First-principles data

Formula & Space group & Theory & Remark & Result \\
\hline
Hf$_2$AuAl & Amm2, #38 & DFT (r2SCAN) & - & Au–Al nearest-neighbor distance 2.61 Å; Hf–Al nearest-neighbor distance 2.87 Å \\
LaAg$_2$Zn$_2$ & I4/mmm, #139 & DFT (r2SCAN) & - & calculated VBM–CBM gap 0.00 eV \\
Tl$_3$Tb$_2$SbSe$_6$ & C2/m, #12 & hybrid DFT (HSE06) & 4f levels left out & calculated VBM–CBM gap 1.03 eV \\
Ga2GeO4 & Ama2 & DFT (r2SCAN) & - & electric field gradient V$_{zz}$ at Ga -6.47 ×10²¹ V/m²; EFG asymmetry (Ga) 0.59; modulus of the gallium nuclear quadrupole coupling e²Qq/h 26.7 MHz; highest zero-field quadrupole resonance frequency of the Ga nuclei 14.1 MHz; electric field gradient V$_{zz}$ at Ge -18.2 ×10²¹ V/m²; EFG asymmetry (Ge) 0.18 \\
SrSnN$_2$ & I-42d, #122 & DFT (r2SCAN) & elastically unstable & C11 229 GPa; C12 64.4 GPa; C13 70.3 GPa; C33 78.9 GPa; C44 53.1 GPa; C66 -4.2 GPa \\
TlPaOBr$_4$ & C2/m, #12 & r²SCAN+rVV10 & - & number of electrons in occupied 6s states per Tl atom 2.0; centroid of the occupied Tl 6s PDOS (E$_{VBM}$ = 0) -3.07 eV; number of electrons in occupied 6p states per Tl atom 0.6; centroid of the occupied Tl 6p PDOS (E$_{VBM}$ = 0) -1.82 eV; number of electrons in occupied 6d states per Pa atom 1.8; centroid of the occupied Pa 6d PDOS (E$_{VBM}$ = 0) -2.89 eV \\
La2GeS5 & P21/c & r²SCAN+rVV10 & - & electric field gradient V$_{zz}$ at Ge 6.15 ×10²¹ V/m²; EFG asymmetry (Ge) 0.70; modulus of the germanium nuclear quadrupole coupling e²Qq/h 29.2 MHz; highest zero-field quadrupole resonance frequency of the Ge nuclei 4.66 MHz \\
CsBaTiF$_6$ & Imma, #74 & r²SCAN+U & - & energy above the convex hull 37 meV atom⁻¹; volumetric mass density 4.11 g/cm^3 \\
MgScInS$_4$ & Imma, #74 & DFT (r2SCAN) & - & mean Bader basin volume V$_{Bader}$ of Mg 5.6 Å³; mean Bader basin volume V$_{Bader}$ of Sc 10.1 Å³; mean Bader basin volume V$_{Bader}$ of In 19.0 Å³; mean Bader basin volume V$_{Bader}$ of S 29.6 Å³ \\
Er$_2$YbS$_4$ & Pnma, #62 & hybrid DFT (HSE06) & 4f levels left out & calculated VBM–CBM gap 0.92 eV \\
Ti$_2$PdZn$_8$ & C2/m, #12 & DFT (r2SCAN) & - & number of electrons in occupied 3d states per Ti atom 3.3; centroid of the occupied Ti 3d PDOS (E$_F$ = 0) -1.61 eV; number of electrons in occupied 4d states per Pd atom 9.6; centroid of the occupied Pd 4d PDOS (E$_F$ = 0) -3.46 eV; number of electrons in occupied 3d states per Zn atom 10; centroid of the occupied Zn 3d PDOS (E$_F$ = 0) -7.71 eV \\
ZnH4C4O4 & C2/c & hybrid DFT (HSE06) & - & calculated direct band gap 6.97 eV; calculated E$_g$ (with SOC) 6.90 eV \\